Task: estimate the r2SCAN on r2SCAN+rVV10 geometries result for a C atom (bonded to 3 H and Al) of intact adsorbed AlMe2Cl on clean Co(0001) surface (coverage 1.19 per nm²) (remark: partly dissociated, with a bond stretched by over 18%; at best metastable, as a reacted form is lower).
Answer: initial-state Bader charge of C (no core hole) -0.76 e

Task: estimate the r2SCAN on r2SCAN+rVV10 geometries result for a C atom (in C6H18N3Ta; bonded to 3 H and N; one of 6 alike) of the adsorbed product of the step O-H* + O-Ta(NMe2)4* → (O)2Ta(NMe2)3* + HNMe2 (earlier: Ta(NMe2)5 binds at O-H and loses NMe2 as HNMe2) on hydroxylated hexagonal La2O3(0001), with 10.0 OH per nm² (coverage 0.83 per nm²) (remark: one of several forms of this termination; the surface is metastable, as it has a lower form; the product may have lower forms).
Answer: initial-state Bader charge of C (no core hole) 0.35 e and CLS_max − CLS_min for C 1s over like atoms (initial state) 0.37 eV

Task: estimate the r2SCAN on r2SCAN+rVV10 geometries result for a C atom (in a molecule with no bond to the surface; bonded to 3 H and Hf) of intact adsorbed Hf(MeCp)2Me(OMe) on non-crystalline SiO₂ carrying 4.1 Si-CH₃ terminations per nm² of surface (coverage 0.69 per nm²) (remark: one small patch, and a learned potential made the glass).
Answer: initial-state Bader charge of C (no core hole) -0.41 e

Task: estimate the r2SCAN on r2SCAN+rVV10 geometries result for a C atom (in C2H5; bonded to 3 H and C) of the adsorbed product of the step ZnEt2 → ZnEt* + Et* on clean Pt(111) surface (coverage 0.94 per nm²) (remark: the program warned about the relaxation's electronic state; the product may have lower forms).
Answer: initial-state Bader charge of C (no core hole) -0.04 e, C Bader charge (core-hole state, incl. hole charge) -1.13 e and increase in the adsorbate's Bader electron population with the core hole (an overestimate of the charge transfer) 0.50

Task: estimate the r2SCAN on r2SCAN+rVV10 geometries result for a C atom (bonded to O and Ni) of intact adsorbed Ni(CO)4 on bare Pnma-NiSi(010) (shortest cell edge along b) (coverage 0.89 per nm²) (remark: the thin slab distorts; the surface is metastable, as it has a lower form; partly dissociated, with a bond stretched by over 18%; at best metastable, as a reacted form is lower).
Answer: initial-state Bader charge of C (no core hole) 1.06 e, C Bader charge (core-hole state, incl. hole charge) 0.36 e and increase in the adsorbate's Bader electron population with the core hole (an overestimate of the charge transfer) 1.02

Task: estimate the r2SCAN on r2SCAN+rVV10 geometries result for a C atom (bonded to 3 H and Si; one of 3 alike) of intact adsorbed SiMe3F on clean Mo(110) surface (coverage 0.89 per nm²) (remark: at best metastable, as a reacted form is lower; the hole is probably overscreened in this small cell).
Answer: C Bader charge (core-hole state, incl. hole charge) -1.47 e and increase in the adsorbate's Bader electron population with the core hole (an overestimate of the charge transfer) 0.30

Task: estimate the r2SCAN on r2SCAN+rVV10 geometries result for a C atom (bonded to H, 2 C and Ru; one of 4 alike) of intact adsorbed Ru(EtCp)2 on clean Rh(111) surface (coverage 1.01 per nm²) (remark: partly dissociated, with a bond stretched by over 18%).
Answer: initial-state Bader charge of C (no core hole) -0.08 e, C Bader charge (core-hole state, incl. hole charge) -1.23 e, increase in the adsorbate's Bader electron population with the core hole (an overestimate of the charge transfer) 0.86 and CLS_max − CLS_min for C 1s over like atoms (initial state) 0.06 eV

Task: estimate the r2SCAN on r2SCAN+rVV10 geometries result for a C atom (bonded to 3 H and In; one of 3 alike) of intact adsorbed InMe3 on clean anatase TiO₂(101) surface (coverage 0.86 per nm²).
Answer: initial-state Bader charge of C (no core hole) -0.43 e, C Bader charge (core-hole state, incl. hole charge) -1.24 e, increase in the adsorbate's Bader electron population with the core hole (an overestimate of the charge transfer) 0.13 and CLS_max − CLS_min for C 1s over like atoms (initial state) 0.16 eV

Task: estimate the r2SCAN on r2SCAN+rVV10 geometries result for a C atom (bonded to 3 H and C; 1.6 Å above the adsorbate-free surface's top heavy atom) of intact adsorbed AlEt3 on β-Si3N4(0001) with 6.0 F and 6.0 NH per nm² (coverage 0.67 per nm²) (remark: at best metastable, as a reacted form is lower).
Answer: initial-state Bader charge of C (no core hole) 0.02 e, C Bader charge (core-hole state, incl. hole charge) -1.10 e and increase in the adsorbate's Bader electron population with the core hole (an overestimate of the charge transfer) 0.06

Task: estimate the r2SCAN result for C trapped at a vacancy of Ti in TiB2 in P6/mmm (C next to 3 B, host B displaced off the lattice sites).
Answer: net Bader charge of carbon -2.20 e and Bader atomic volume of carbon 12.0 Å³

Task: estimate the r2SCAN on r2SCAN+rVV10 geometries result for a C atom (in C2H3O2; bonded to 3 H and C) of reacted acetic acid (split into C2H3O2 (on Sn) and H (on O)) on clean rutile SnO₂(110) (coverage 0.78 per nm²) (remark: other products may be lower).
Answer: initial-state Bader charge of C (no core hole) -0.05 e, C Bader charge (core-hole state, incl. hole charge) -1.10 e and increase in the adsorbate's Bader electron population with the core hole (an overestimate of the charge transfer) 0.17

Task: estimate the r2SCAN on r2SCAN+rVV10 geometries result for a surface C atom (bonded to 3 C, and to C of the adsorbate; level with the adsorbate-free surface's top heavy atom) beside reacted acetic acid (split into C2H3O2 (on C) and H (on C)) on unpassivated diamond (100) 2×1 with symmetric dimers (coverage 0.99 per nm²) (remark: other products may be lower).
Answer: initial-state Bader charge of C (no core hole) 0.02 e and C Bader charge (core-hole state, incl. hole charge) -0.98 e

Task: estimate the r2SCAN on r2SCAN+rVV10 geometries result for a C atom (in C6H14NSi; bonded to H, N and 2 C; one of 2 alike) of reacted SiH3(NiPr2) (split into C6H14NSi (on Ta) and 3 × H (on Ta)) on clean Ta(110) surface (coverage 0.81 per nm²) (remark: other products may be lower).
Answer: initial-state Bader charge of C (no core hole) 0.40 e

Task: estimate the r2SCAN on r2SCAN+rVV10 geometries result for a C atom (in C4H12N2Sb; bonded to 3 H and N; one of 4 alike) of the adsorbed product of the step O-H* + Sb(NMe2)3 → O-Sb(NMe2)2* + HNMe2 on hydroxylated alpha-phase Al₂O₃ (0001) with 15.3 × 10¹⁴ bridging OH groups per cm² (coverage 0.73 per nm²) (remark: the product may have lower forms).
Answer: initial-state Bader charge of C (no core hole) 0.35 e and CLS_max − CLS_min for C 1s over like atoms (initial state) 0.30 eV

Q: What does r2SCAN on r2SCAN+rVV10 geometries give for a C atom (bonded to 3 H and C) of intact adsorbed EtSH on wurtzite ZnO(10-10) fluorinated to 11.9 F/nm² (coverage 0.75 per nm²) (remark: the surface is metastable, as it has a lower form; a bond of the surface opens)?
A: The initial-state Bader charge of C (no core hole) is -0.01 e, the C Bader charge (core-hole state, incl. hole charge) is -1.12 e and the increase in the adsorbate's Bader electron population with the core hole (an overestimate of the charge transfer) is 0.11.

Task: estimate the r2SCAN on r2SCAN+rVV10 geometries result for a surface C atom (bonded to 3 Si, and to Si of the adsorbate; 0.1 Å above the adsorbate-free surface's top heavy atom) beside reacted SiCl4 (split into Cl3Si (on C and Si) and Cl (on Si)) on bare 4H-SiC(11-20) (coverage 0.93 per nm²) (remark: other products may be lower).
Answer: initial-state Bader charge of C (no core hole) -2.69 e and C Bader charge (core-hole state, incl. hole charge) -2.35 e